Simulation summary

With DFT (r2SCAN), we obtain for Sr2PdAg3In4 in P-4m2 a volume of 25.0 Å³ per atom.
With DFT (r2SCAN), we obtain for BaCaPt2Sn2 in P-3m1 a nearest neighbours (Pt–Sn) of 2.74 Å, a nearest neighbours (Ca–Pt) of 3.11 Å and a nearest neighbours (Ba–Sn) of 3.68 Å.
Calculations on Ti10AlSb5 in I422 with DFT (r2SCAN) yield a resistivity times mean free path along worst axis of 32.8 ×10⁻¹⁶ Ω m² and a spin polarisation of current of 7 %.
Calculations on C12H21NO4 in P1 with r2SCAN+rVV10 shifted to the HSE06 gap yield a refractive index at 589 nm (at 24° from b) of 1.57, a refractive index at 589 nm (at 25° from a) of 1.58 and a refractive index at 589 nm (at 31° from c) of 1.59.
Calculations on zinc hydroxyphosphate in Pnnm with DFT (r2SCAN) yield a field gradient Vzz (H) of 4.25 ×10²¹ V/m², a field gradient's asymmetry (H) of 0.02, a quadrupole coupling size (H) of 0.294 MHz, a highest NQR line (H) of 0.222 MHz, a field gradient Vzz (P) of 1.00 ×10²¹ V/m² and a field gradient's asymmetry (P) of 0.06.
With DFT (r2SCAN), we obtain for NiPd4Ag in P4/mmm a log moment slope with log volume of 0.30 and a hydrostatic bulk modulus of 167 GPa.
Calculations on La4Ag in I4/mmm with DFT (r2SCAN) yield an electrons per atom (filled shells, La 5d) of 2.3, a band centre from the Fermi level (filled shells, La 5d) of -1.00 eV, an electrons per atom (filled shells, La 4f) of 0.1, a band centre from the Fermi level (filled shells, La 4f) of -0.72 eV, an electrons per atom (filled shells, Ag 4d) of 9.7 and a band centre from the Fermi level (filled shells, Ag 4d) of -4.99 eV.
Calculations on CrGeIrO6 in P42nm with r2SCAN+U yield an electron density of states mass of 1.2 m_e, an effective density of conduction states at 300 K of 3.5e+19 per cm³, a distance to the next conduction band of its spin of 0.00 eV, a distance to the conduction bottom of the other spin of 2.52 eV, a hole mass of 1.3 m_e and a hole density of states mass of 3.8 m_e.
With r2SCAN+rVV10 shifted to the HSE06 gap, we obtain for C2H16N4O18P2U2 in P-1 a refractive index at long wavelengths of 1.67, an electronic permittivity of 2.79, a refractive index at 589 nm of 1.69, a birefringence at long wavelengths of 0.032, a birefringence at 589 nm of 0.038 and a Abbe number of 42.
Calculations on IrZnGa2 in Cmcm with DFT (r2SCAN) yield a shear modulus of 56.9 GPa, a Young's modulus of 150 GPa, a Poisson ratio of 0.32, a density of 10.9 g/cm³, a hydrostatic bulk modulus of 131 GPa and a universal anisotropy index of 1.0.
With DFT (r2SCAN), we obtain for ZrTiGa in P4/nmm a states at the Fermi level per eV per atom of its element (Zr 4d) of 0.99, a states at the Fermi level per eV per atom of its element (Ti 3d) of 0.69, a states at the Fermi level per eV per atom of its element (Ga 4s) of 0.007 and a states at the Fermi level per eV per atom of its element (Ga 4p) of 0.20.
Calculations on NiFeV4O12 in C2 with r2SCAN+U yield a hole mass (at 3° from a) of 12 m_e and a hole mass (along b) of 13 m_e.
Calculations on Zr3C2 in C2/m with DFT (r2SCAN) yield an interband ε2 (0.5 eV) of 19, an interband ε2 (0.75 eV) of 20, an interband ε2 (1 eV) of 22, an interband ε2 (1.25 eV) of 20, an interband ε2 (1.5 eV) of 17 and an interband ε2 (2 eV) of 14.
Calculations on Y2AgNpO8 in C2/m with hybrid DFT (HSE06) (remark: Its Ag is formally divalent, but has no moment here. Opposed spins weren't tried, and may lie lower and have a far wider gap, so this state and its values may be false) yield a theoretical band gap of 2.21 eV.
With DFT (r2SCAN), we obtain for PdSi64 in P-43m a mean electron effective mass of 0.40 electron masses.
Calculations on RaAtF in P4/nmm with r2SCAN+rVV10 yield an energy above hull of 0.0 meV/atom, a density of 7.86 g/cm³ and a formation energy with spin-orbit coupling of -2.954 eV/atom.
With r2SCAN+rVV10, we obtain for CsTlCuCl4 in P21/m an electron mass (at 4° from the normal to the ab plane) of 47 m_e.
Calculations on Li2PbMnBr6 in R3 with r2SCAN+U+rVV10 yield a volume of 26.6 Å³ per atom.
With DFT (r2SCAN), we obtain for KRuRhAs2 in I-4m2 a colour CIELAB (L*) of 72, a colour CIELAB (a*) of -5, a colour CIELAB (b*) of 1 and a colour CIELAB (C*) of 5.
With DFT (r2SCAN), we obtain for CsAu(SeO4)2 in C2/m an elastic constant (C11) of 25.9 GPa, an elastic constant (C12) of 16.7 GPa, an elastic constant (C13) of 9.2 GPa, an elastic constant (C22) of 124 GPa, an elastic constant (C23) of 12.9 GPa and an elastic constant (C33) of 31.4 GPa.
Calculations on NiRh2Se2 in Ibam with DFT (r2SCAN) yield a reflectance (450 nm) of 59 %, a reflectance (550 nm) of 59 %, a reflectance (633 nm) of 60 % and a reflectance (650 nm) of 60 %.
With DFT (r2SCAN), we obtain for CsLa(SeO4)2 in P-3 a field gradient Vzz (Cs) of 5.31 ×10²¹ V/m², a field gradient's asymmetry (Cs) of 0.00, a quadrupole coupling size (Cs) of 0.440 MHz, a highest NQR line (Cs) of 0.094 MHz, a field gradient Vzz (La) of -7.88 ×10²¹ V/m² and a field gradient's asymmetry (La) of 0.00.
With DFT (r2SCAN), we obtain for Y2NiAuAl6 in P4mm an interband ε2 (3 eV) of 16 and an interband ε2 (5 eV) of 7.5.
With DFT (r2SCAN), we obtain for Ba6PdAg2N in P21/c a volume of 37.0 Å³ per atom.
Calculations on BaCa2MgSi2O8 in P-3m1 with DFT (r2SCAN) yield a formation energy of -3.25 eV per atom.
Calculations on Y2RhAl4Ge2 in I4/mmm with DFT (r2SCAN) yield a resistivity times mean free path along worst axis of 72.1 ×10⁻¹⁶ Ω m².
Calculations on BaReCl6 in R-3 with r2SCAN+rVV10 yield a nearest neighbours (Re–Cl) of 2.36 Å and a nearest neighbours (Ba–Cl) of 3.12 Å.
Calculations on CaAu3Ga in Pa-3 with DFT (r2SCAN) yield a bulk modulus of 69 GPa.
Calculations on Ag4IBrCl2 in I-4 with r2SCAN+rVV10 yield a hole mass (in the ab plane) of 1.5 m_e and a hole mass (along c) of 1.3 m_e.
Calculations on YZnSi in P63/mmc with DFT (r2SCAN) yield a volume of 19.5 Å³ per atom.
With DFT (r2SCAN), we obtain for Cu3Au8 in C2/m a theoretical band gap of 0.00 eV.
Calculations on SrCa2YAu4 in R-3m with DFT (r2SCAN) yield an interband ε2 (3 eV) of 8.7 and an interband ε2 (5 eV) of 5.3.